First-principles data

A 2D sheet of MoWSeTe3 was studied in HSE06 (remark: doubtful: it includes the strain energy of another functional's geometry), where its mixing energy relative to isostructural W2SeTe3 and Mo2SeTe3 sheets equals 2.472 meV atom⁻¹.